HSE06 on r2SCAN geometries gives InP (F-43m) with 6.25% of the In atoms replaced by Hg (1.2×10²¹ cm⁻³) (without spin-orbit coupling, r2SCAN+rVV10 cell size and shape kept as before doping, periodically spaced neutral dopants) (remark: not checked against measurements) an E<sub>V</sub> − E<sub>F</sub> of 0.256 eV and a CBM position above E<sub>F</sub> of 1.501 eV.